Compound  Theory  Remark  Static dielectric constant
a-Hf0.66Al0.25Sc0.09O1.83  r2SCAN  a learned potential made the glass  17.3
a-ZrYOxNy (Zr:Y = 56:44, O:N = 52:48)  r2SCAN  a learned potential made the glass  24.2
non-crystalline Se52Si22Ge19As7  r2SCAN  a learned potential made the glass  10.3
a-La0.41Al0.35Hf0.24O1.62  r2SCAN  a learned potential made the glass  18.4
a-Sn0.47In0.4Ga0.13O1.73  r2SCAN  a learned potential made the glass  15.1
amorphous Si64La22Mg8K6 oxide  r2SCAN  a learned potential made the glass  8.70
a-Ge0.32As0.2Te0.2Se0.28  r2SCAN  a learned potential made the glass  15.1
a-Zr0.62Ta0.24Hf0.14O2.12  r2SCAN  a learned potential made the glass  22.7